formula; case; theory; remark; harmonic vibrational wavenumber ν̃ [cm^-1]
OH-terminated α-cristobalite SiO2(101) with 4.9 single Si-OH groups per nm²; band of the bend of OH bonded to Hf (one mode per cell) at the reacting site after the step Hf-O-H* + ZnEt2 → Hf-O-ZnEt* + C2H6 (earlier: HfCl4 binds at O-H and loses Cl as HCl, then H2O replaces the grafted group's Cl with OH, releasing HCl (three times)), A_cell = 1.6 nm²; DFT (PBEsol); "such values missed their lab check in r2SCAN+rVV10; another conformer than in r2SCAN+rVV10; the product may have lower forms; less sure, as it couples to atoms that were held"; 519